DFT results

Within RPBE//rev-vdW-DF2, NH adsorbed on Ni-terminated δ-Ni2Si(100) (axes b < a < c) (remark: the same calculation in rev-vdW-DF2 missed its lab check) is found to have a ΔE_form (ref. NH3(g) and H2(g)) of 0.51 eV.